{"compound": "aqueous Ge–H oxidation of Ge, modeled by the cluster GeH(GeH3)F-H, with HO2⁻ as the oxidizing agent", "system": "multistep oxidation in 1 M etchant with 3 extra explicit solvent waters", "method": "ωB97M-V/SMD//B3LYP-D4", "remark": "this method missed its lab check; probably too high, as this functional overestimates saddles with a long O-O bond", "electronic energy of the second transition state relative to the separated reactants (H-O forms, Ge-H breaks and O-O breaks) [kJ/mol]": 51.8}
{"compound": "the gas-phase dissociative ionization e⁻ + Ru(allyl)Cl(CO)3 → Ru(allyl)Cl(CO)2⁺ + CO + 2 e⁻", "method": "B2GP-PLYP-D3(BJ)//ωB97X-D3(BJ)", "remark": "not checked against measurements", "thermochemical threshold energy at 0 K [eV]": 10.00}
{"compound": "CHCHCHC adsorbed on the Si-terminated (10-11) surface of hexagonal MoSi2", "method": "rev-vdW-DF2", "shortest bond from adsorbate C to surface Si [Å]": 1.85, "shortest bond from adsorbate C to surface Mo [Å]": 2.30, "longest C-C bond length within the adsorbate [Å]": 1.51, "longest C-H bond length within the adsorbate [Å]": 1.10}
{"compound": "shorted SrRuO3(001)/BaTiO3(001)/SrRuO3(001) MFM stack (tetragonal P4mm ferroelectric, SrO electrode termination)", "system": "17 cation layers, TiO2-terminated, cubic perovskite SrRuO3 strained to match the film, abrupt interfaces, single domain", "method": "PBEsol with a finer k-mesh on r2SCAN+rVV10 geometries", "remark": "the same calculation in HSE06 missed its lab check; a band edge may be pinned at the Fermi level", "electron barrier (interface that the polarization points away from) [eV]": 0.84, "electron barrier (interface that the polarization points toward) [eV]": 0.20, "hole barrier (interface that the polarization points away from) [eV]": 0.96, "hole barrier (interface that the polarization points toward) [eV]": 1.61}
{"compound": "titanium trialuminide (Al3Ti)", "space_group": "No. 139", "system": "V_Al-V_Ti divacancy, D0₂₂ phase", "method": "DFT-PBEsol", "remark": "the same calculation in r2SCAN missed its lab check on diffusion in compounds", "effective formation energy (stoichiometric crystal at 300 °C) [eV]": 3.48}
{"compound": "cuprite cuprous oxide", "system": "H_i–H_i center, lowest formation energy configuration for each q", "method": "DFT-HSE06", "remark": "the supercell may bias an open shell's anisotropy; not checked against measurements", "transition level above the valence band top at a hydrostatic volume change of -1.5% (+1/0) [eV]": 0.263, "transition level above the valence band top at a hydrostatic volume change of +1.5% (+1/0) [eV]": 0.280, "transition level above the valence band top at -2% biaxial strain in the (001) plane in the most favourable orientation (+1/0) [eV]": 0.164, "transition level above the valence band top at +2% biaxial strain in the (001) plane in the most favourable orientation (+1/0) [eV]": 0.148, "transition level above the valence band top at -1% strain under uniaxial stress along [110] in the most favourable orientation (+1/0) [eV]": 0.245, "transition level above the valence band top at +1% strain under uniaxial stress along [110] in the most favourable orientation (+1/0) [eV]": 0.241}
{"compound": "V2N", "space_group": "P-31m", "system": "Co migration by the vacancy mechanism, on V's site, paired with a vacancy of V", "method": "RPBE on r2SCAN geometries", "remark": "not checked against measurements; a lower path may be missing; activation energies built on it missed their lab check", "migration barrier (within the (001) plane) [eV]": 2.56, "upper bound on the migration barrier (in all three dimensions) [eV]": 2.72, "top of the highest hop in which the guest moves (above the lowest guest-vacancy pair) [eV]": 1.91}
{"compound": "low-density amorphous InGaZnO4 (5.53 g/cm³)", "system": "O atom (bonded to 2 Ga and 1 Zn; 2.81 Å from the defect) at an O vacancy holding one H (charge +1; as H on metal; the missing O was bonded to 1 In and 2 Ga; nearest metals Ga at 1.7 Å, In at 2.2 Å, Ga at 2.5 Å, Zn at 3.0 Å and Ga at 3.5 Å)", "method": "LAK on r2SCAN geometries", "remark": "such values missed their lab check; a learned potential made the glass", "quadrupole coupling C_Q of ¹⁷O [MHz]": 4.45}
{"compound": "amorphous SiN:H containing 20 at.% hydrogen (modeled as Si44N62H26)", "system": "one triplet O2 molecule, guest in the most stable position of one cell, its centre 2.55 Å from the nearest atom of the empty glass, nearest guest–host pair O–H at 2.61 Å", "method": "PBE0-D3(BJ) on r2SCAN+rVV10 geometries", "remark": "not checked against measurements; the glass is a bond-switching model; the search can miss sites where the gas takes an electron or reacts", "solution energy (from the free gas, negative if bound) [eV]": -0.26}
{"compound": "rutile titanium dioxide", "space_group": "No. 136", "system": "P_i", "method": "DFT-r2SCAN", "remark": "a lower state may be missing", "unpaired electrons (charge +5)": 0.0, "unpaired electrons (charge +4)": 1}
{"compound": "reaction of In(CH3)3 with HI to form In(CH3)2I and CH4 in the gas phase", "method": "ωB97X-D3(BJ)", "In-C distance (reacting bond in the first reactant) [Å]": 2.15, "In-C Mayer bond order (reacting bond in the first reactant)": 1.03, "Hirshfeld charge on the In in the first reactant [e]": 0.60, "H-I distance (reacting bond in the second reactant) [Å]": 1.61, "H-I Mayer bond order (reacting bond in the second reactant)": 0.99}
{"compound": "wet chemical oxidation of the Si-Si bond in silicon (cluster model SiH2F-SiH3) by aqueous HO2⁻", "system": "multistep oxidation in 1 M etchant with 3 extra explicit solvent waters", "method": "r2SCAN-D4/SMD//B3LYP-D4", "remark": "this method missed its lab check", "Gibbs energy barrier at 25 °C (largest rise from the reactants or any minimum reached first) [kJ/mol]": 17.1, "log10 of the Eyring rate per bond in s⁻¹ (25 °C, 1 mol/L of etchant)": 9.8}
{"compound": "bare W(100) surface", "system": "one impact of a neutral 25 eV He atom, incident along the normal, on a line that passes 0.70 Å from W at the top and 1.57 Å from W 1.5 Å below the top, slab at 0 K", "method": "r2SCAN molecular dynamics", "remark": "not checked against measurements; one trajectory, not a mean", "number of the slab's bonds left broken": 0.00}
{"compound": "alpha-gallium nitride", "system": "Cu_Ga, charge state 0, S = 1, approximately Cs symmetry", "method": "r2SCAN on HSE06 geometries", "net spin on all the Cu atoms [electrons]": 0.79, "net spin on all the Ga atoms [electrons]": 0.01, "net spin on all the N atoms [electrons]": 1.20}
{"compound": "isolated neutral Ar–Ca atom pair", "system": "lowest-lying state found, classical elastic scattering, repulsive part of the interaction, vs. relative kinetic energy", "method": "scalar-relativistic Hartree-Fock", "remark": "not checked against measurements", "momentum-transfer cross section (at 100 eV) [Å²]": 3.89, "momentum-transfer cross section (at 300 eV) [Å²]": 2.09, "momentum-transfer cross section (at 1000 eV) [Å²]": 0.939, "momentum-transfer cross section (at 3000 eV) [Å²]": 0.406}
{"compound": "indium (In)", "space_group": "No. 139", "system": "mode I cleavage on (101), body-centred tetragonal structure", "method": "DFT-r2SCAN", "remark": "this method missed its lab check; in r2SCAN the structure is unstable, or nearly so, even before it's strained; leaves out plastic flow and lattice trapping", "Griffith mode-I fracture toughness (lowest over the crack front's directions) [MPa m^0.5]": 0.112, "Griffith mode-I fracture toughness (highest over the crack front's directions) [MPa m^0.5]": 0.136}
{"compound": "fluorinated α-Al2O3(0001), with 15.3 F per nm²", "system": "reaction AlH2* + F* + SiH4(g) → AlH3* + SiH3F(g) at a top Al atom (originally bonded to 3 O and 3 F), 1.37 nm² cell", "method": "RPBE//r2SCAN+rVV10", "remark": "not checked against measurements", "reaction energy of the ligand's uptake [eV]": 0.74}
{"compound": "the aqueous cleavage of the Si-O bond of Si(OH)3-OAs(OH)2 (a cluster model of arsenic-doped oxide) by OH⁻", "system": "3 further explicit waters, etchant at 1 mol/L, associative path", "method": "ωB97M-V/SMD//B3LYP-D4", "remark": "this method missed its lab check", "Gibbs energy of the reactant complex relative to the separated reactants (25 °C) [kJ/mol]": -15.2, "Gibbs energy of the first transition state relative to the separated reactants (Si-O forms and H transfer, 25 °C) [kJ/mol]": 25.6, "Gibbs energy of the intermediate relative to the separated reactants (adduct, 25 °C) [kJ/mol]": 6.5, "Gibbs energy of the second transition state relative to the separated reactants (Si-O breaks, 25 °C) [kJ/mol]": 17.6, "Gibbs energy of the product complex relative to the separated reactants (25 °C) [kJ/mol]": -10.1}
{"compound": "substitutional N on the O site in amorphous In-Ga-O (In:Ga = 2:1)", "system": "O site originally coordinated by Ga (1.83 Å) and two In (2.03 and 2.11 Å)", "method": "DFT-r2SCAN", "remark": "a learned potential made the glass; not checked against measurements, and a related check on crystals missed; one site in one model", "transition level above valence band (+1/-1) [eV]": 1.16}
{"compound": "decomposition of surface-bound O2 to 2 surface-bound oxygen atoms on the Rh(211) facet", "method": "RPBE//rev-vdW-DF2", "remark": "it probably has a faster way to split", "activation barrier from the adsorbed reactant [eV]": 0.22, "energy of the transition state relative to the gas-phase reactant [eV]": -1.42}
{"compound": "diamond cubic silicon", "space_group": "No. 227", "system": "Zn_Si–C_Si center, charge 0, spin 1, about C3v symmetry, nucleus: Si with 4 Si at 2.35 to 2.37 Å, 2.35 Å from the atom with the most spin, mean of 3 alike", "method": "DFT-HSE06", "net spin on the atom (in its Voronoi cell) [electrons]": 0.007, "net s spin on the atom (in its PAW sphere) [electrons]": -0.001, "net d spin on the atom (in its PAW sphere) [electrons]": 0.002}
{"compound": "OH-covered SiO2 (101) surface (α-cristobalite model) with 4.9 (Si-O)3Si-OH groups per nm²", "system": "etch step (*O)2SiF2 + HCl(g) → (*O)SiClF2 + *OH (HCl breaking the Si-O back bond; once the site has reacted with 1 HF), 1.63 nm² slab cell", "method": "RPBE//r2SCAN+rVV10", "remark": "not checked against measurements", "adsorption energy before reaction (negative if bound) [eV]": -0.17, "reaction energy (from the separated reactants to the product) [eV]": 0.63, "reaction energy (from the separated reactants to the product, at the best site found) [eV]": 0.22}
{"compound": "zinc-blende AlAs", "space_group": "F-43m", "system": "Ge on Al's site, charge +1, no free-carrier scattering, 1e20 defects/cm³", "method": "HSE06 (partly with r2SCAN force constants) + T-matrix and Boltzmann transport", "remark": "the same calculation in r2SCAN missed its lab check on dopants that give free carriers", "lattice thermal conductivity at 300 K (with only the defect's mass change) [W/(m K)]": 61.4}
{"compound": "the reaction cyclo[C(CH(CH2)2)CHCC(CH3)(O)CHCH]* → cyclo[C(CH(CH2)2)CCHC(CH3)(O)CCH]* + H* on Ru(10-15)", "method": "optB88-vdW//rev-vdW-DF2", "remark": "not checked against measurements", "reaction energy (each species adsorbed separately) [eV]": 0.21}
{"compound": "orthorhombic Pca2_1 Hf0.5Zr0.5O2 with La and Gd on 3.12% and 3.12% of the cation sites and compensating V_O on 1.56% of the O sites", "system": "fully relaxed, single Hf15Zr15LaGdO63 SQS", "method": "r2SCAN+rVV10", "effective coordination number of La": 6.4, "mean bond length of La [Å]": 2.401, "effective coordination number of Hf": 6.7, "mean bond length of Hf [Å]": 2.130, "effective coordination number of Zr": 6.6, "mean bond length of Zr [Å]": 2.144}
{"compound": "interstitial oxygen in a stack of amorphous Al2O3 sandwiched between W(110) electrodes", "system": "d = 2.2 Å from the electrode's outermost plane, interface 1, 8.8×10¹³ cm^-2", "method": "LAK", "remark": "one site in one model; includes a wider rearrangement of the stack; not checked against measurements", "formation energy at the electrode's Fermi level (against O2 molecules) [eV]": -4.94}
{"compound": "amorphous 4:1:1 indium-gallium-zinc oxide", "system": "O atom (bonded to 3 In and 1 Zn at 2.05 to 2.24 Å), quenched sample no. 2, free of defects", "method": "DFT-r2SCAN", "remark": "such values missed their lab check; a learned potential made the glass", "quadrupole coupling C_Q of ¹⁷O [MHz]": 1.79, "field-gradient asymmetry η": 0.33}
{"compound": "3C-SiC", "space_group": "F-43m", "system": "B on Si's site, 3C polytype, charge 0, spin 1/2, about C3v symmetry, nucleus: C with 1 B at 1.65 Å and 3 Si at 1.91 Å, 3.12 Å from the atom with the most spin, mean of 3 alike", "method": "DD-PBE0 on HSE06 geometries", "isotropic ¹³C hyperfine coupling a [MHz]": 7.66, "axial ¹³C hyperfine coupling b (A∥ = a + 2b) [MHz]": 3.89, "net spin on the atom (in its Voronoi cell) [electrons]": 0.034}
{"compound": "reaction Mo((CH3)3CN)2(N(CH3)2)2* → Mo((CH3)3CN)2(N(CH3)2)* + N(CH3)2* on Mo(110) precovered with 3.4 N(CH3)2 per nm²", "system": "slab cell with a surface area of 1.75 nm²", "method": "harmonic transition-state theory on RPBE//rev-vdW-DF2", "remark": "may be too fast, as any rise to the separated fragments isn't counted", "log10 of the reaction probability per collision from the gas (300 °C, if the layer doesn't block it)": -67.8}
{"compound": "wurtzite zinc oxide", "system": "C_O, +1 charge state, S = 3/2, near-C3v symmetry", "method": "DD-PBE0 on HSE06 geometries", "remark": "this charge is never the stable one", "net spin on all the C atoms [electrons]": 2.00, "net spin on all the O atoms [electrons]": 0.56, "net spin on all the Zn atoms [electrons]": 0.45}
{"compound": "monoclinic (P21/c) Hf0.5Zr0.5O2 with Ti on 9.38% of the cation sites", "system": "stress-free, one quasi-random Zr15Hf14Ti3O64 cell", "method": "DFT-r2SCAN", "remark": "not checked against measurements", "energy relative to the polar Pca21 phase [meV per formula unit]": -56.0}
{"compound": "methyl-terminated OSG (SiCOH) with Me/Si = 1.0 (Si22C22O33H66 cell)", "system": "reaction Si-O + NH3 → Si-NH2 + H-O of one molecule with one Si-O bond, for one representative 1.63 Å Si–O bond, attacked Si coordinated by 3 O and 1 C, leaving O by 2 Si, Si–O–Si angle 148°", "method": "rev-vdW-DF2 on r2SCAN+rVV10 geometries", "remark": "not checked against measurements; the glass is a bond-switching model", "energy of the molecule beside the bond before it reacts (relative to the free gas and the empty glass) [eV]": 0.03}